DFT results

formula & symmetry & theory & result \\
\hline
La$_{12}$Co$_5$Zn & Immm, no. 71 & r2SCAN & nearest neighbours (La–Co) 2.53 Å; nearest neighbours (La–Zn) 3.44 Å \\
YMo$_2$Ge$_2$C & P4/mmm, no. 123 & r2SCAN & nearest neighbours (Mo–C) 2.11 Å; nearest neighbours (Ge–Ge) 2.39 Å; nearest neighbours (Y–C) 2.74 Å \\
MnIn2Cr2S6 & C2/m & r2SCAN & nearest neighbours (Cr–S) 2.44 Å; nearest neighbours (Mn–S) 2.52 Å; nearest neighbours (In–S) 2.68 Å \\
La$_2$ScCu$_3$Ge$_4$ & P$\bar{4}$m2, no. 115 & r2SCAN & nearest neighbours (Cu–Ge) 2.46 Å; nearest neighbours (Sc–Ge) 2.67 Å; nearest neighbours (La–Ge) 3.26 Å \\
Sr2PtAu & Amm2 & r2SCAN & nearest neighbours (Pt–Au) 2.86 Å; nearest neighbours (Sr–Pt) 3.21 Å; nearest neighbours (Sr–Au) 3.22 Å \\
Th$_2$TaVN$_6$ & P2$_1$/c, no. 14 & r2SCAN & nearest neighbours (V–N) 1.97 Å; nearest neighbours (Ta–N) 2.06 Å; nearest neighbours (Th–N) 2.40 Å \\
C$_{11}$H$_{19}$NO$_4$ & P1, no. 1 & r2SCAN+rVV10 & nearest neighbours (H–O) 0.99 Å; nearest neighbours (C–H) 1.09 Å; nearest neighbours (C–O) 1.22 Å; nearest neighbours (C–N) 1.35 Å \\
Rb$_4$NpF$_{10}$ & I4/m, no. 87 & r2SCAN+U & nearest neighbours (Np–F) 2.14 Å; nearest neighbours (Rb–F) 2.68 Å \\
Sr$_3$LaCo$_2$Ta$_2$O$_{12}$ & Pm, no. 6 & r2SCAN+U & nearest neighbours (Co–O) 1.87 Å; nearest neighbours (Ta–O) 1.90 Å; nearest neighbours (La–O) 2.41 Å; nearest neighbours (Sr–O) 2.49 Å \\
SrCaMnSe$_3$ & Pnma, no. 62 & r2SCAN+rVV10 & nearest neighbours (Mn–Se) 2.47 Å; nearest neighbours (Sr–Se) 3.07 Å; nearest neighbours (Ca–Se) 3.08 Å \\
CsCd$_2$Zn$_2$As$_3$ & P4mm, no. 99 & r2SCAN+rVV10 & nearest neighbours (Zn–As) 2.52 Å; nearest neighbours (Cd–As) 2.67 Å; nearest neighbours (Cs–As) 3.76 Å \\
K$_2$NbCl$_6$ (potassium hexachloroniobate(IV)) & P4/mnc, no. 128 & r2SCAN+rVV10 & nearest neighbours (Nb–Cl) 2.41 Å; nearest neighbours (K–Cl) 3.22 Å \\
Li$_4$Sc$_3$InS$_8$ & R$\bar{3}$m, no. 166 & r2SCAN & nearest neighbours (Sc–S) 2.59 Å; nearest neighbours (In–S) 2.62 Å; nearest neighbours (Li–S) 2.64 Å \\
Hf3Rh2Zn3 & P-62m & r2SCAN & nearest neighbours (Hf–Rh) 2.67 Å; nearest neighbours (Zn–Zn) 2.71 Å \\
Ir$_4$PdB$_4$ & P$\bar{1}$, no. 2 & r2SCAN & nearest neighbours (B–B) 1.84 Å; nearest neighbours (Ir–B) 2.02 Å; nearest neighbours (Pd–B) 2.28 Å \\
LaAg$_8$Al$_4$ & I4/mmm, no. 139 & r2SCAN & nearest neighbours (Al–Al) 2.68 Å; nearest neighbours (Ag–Al) 2.71 Å; nearest neighbours (La–Ag) 3.24 Å \\
ScWMn4 & F-43m & r2SCAN & nearest neighbours (Mn–Mn) 2.50 Å; nearest neighbours (Sc–Mn) 2.93 Å; nearest neighbours (W–Mn) 2.93 Å \\
BaGeV$_2$O$_8$ & P$\bar{3}$, no. 147 & r2SCAN & nearest neighbours (V–O) 1.65 Å; nearest neighbours (Ge–O) 1.87 Å; nearest neighbours (Ba–O) 2.90 Å \\
KUNb$_6$Cl$_{18}$ & R3, no. 146 & r2SCAN+U & nearest neighbours (Nb–Cl) 2.45 Å; nearest neighbours (U–Cl) 2.76 Å; nearest neighbours (K–Cl) 3.46 Å \\
K$_2$BaNpTe$_4$ & P2/m, no. 10 & r2SCAN+rVV10 & nearest neighbours (Np–Te) 3.04 Å; nearest neighbours (Ba–Te) 3.41 Å; nearest neighbours (K–Te) 3.43 Å \\
C16H12CdCl2N4O2 & C2/c & r2SCAN+rVV10 & nearest neighbours (Cd–Cl) 2.59 Å \\
Co5Rh2 & C2/c & r2SCAN & nearest neighbours (Co–Co) 2.38 Å; nearest neighbours (Co–Rh) 2.50 Å \\
PdIrTe4 & P2/m & r2SCAN+rVV10 & nearest neighbours (Ir–Te) 2.64 Å; nearest neighbours (Pd–Te) 2.68 Å \\
BaCaZn$_3$ & Cmcm, no. 63 & r2SCAN & nearest neighbours (Zn–Zn) 2.60 Å; nearest neighbours (Ca–Zn) 3.16 Å; nearest neighbours (Ba–Zn) 3.45 Å \\